First-principles data

r2SCAN predicts that the C1b MnCoSb (110) surface has a work function of 4.31 eV.

r2SCAN+rVV10 predicts that the (201) surface of Y4CuTe3 (space group Cmmm) has a work function of 3.24 eV.

r2SCAN gives the NaZnGe (010) surface (space group #44) a work function of 2.69 eV.

r2SCAN+rVV10 gives the K2As (0001) surface (space group #166) a work function of 1.59 eV.

r2SCAN+rVV10 gives the Zr4O (11-26) surface (space group #148) a work function of 3.79 eV.

r2SCAN gives the ZrTi2Ge (111) surface (space group #86) a work function of 3.60 eV.

r2SCAN gives the Pt2CuIn (221) surface (space group #123) a work function of 4.54 eV.

r2SCAN gives the Ca2RuZn3 (21-31) surface (space group #166) a work function of 3.05 eV.

PBEsol gives the ZrCuGe (101) surface (space group #62) a work function of 4.49 eV.

r2SCAN predicts that the Zr4PdSi (001) surface (space group #124) has a work function of 4.06 eV.

r2SCAN predicts that the MnSb3 (111) surface (space group #204) has a work function of 4.39 eV.

r2SCAN predicts that the (001) surface of Ti2Cu3 (space group P4/nmm) has a work function of 4.68 eV.

r2SCAN predicts that the MoCr2C (010) surface (space group #63) (spin-restricted) has a work function of 4.72 eV.

PBEsol predicts that the (100) surface of Zr3Si (space group P42/n) has a work function of 3.58 eV.

r2SCAN predicts that the SrMg2Rh (010) surface (space group #63) has a work function of 2.31 eV.

r2SCAN predicts that the NbGaSi (010) surface (space group #43) has a work function of 3.76 eV.

r2SCAN gives the L21 Co2TaGa (211) surface a work function of 4.02 eV.

r2SCAN predicts that the Co4RuAl (101) surface (space group #12) has a work function of 4.79 eV.

r2SCAN predicts that the (411) surface of Ca8Y (space group I4/mmm) has a work function of 2.89 eV.

r2SCAN+rVV10 predicts that the Ta3Al (211) surface (space group #223) has a work function of 4.11 eV.

r2SCAN gives the Tb2OsAl4Si2 (001) surface (space group #139) a work function of 3.03 eV.

r2SCAN gives the La5Si4 (101) surface (space group #92) a work function of 3.34 eV.

r2SCAN gives the Sc3Ni2 (01-2) surface (space group #2) (spin-restricted) a work function of 3.57 eV.

r2SCAN gives the LaAu (110) surface (space group #63) a work function of 3.55 eV.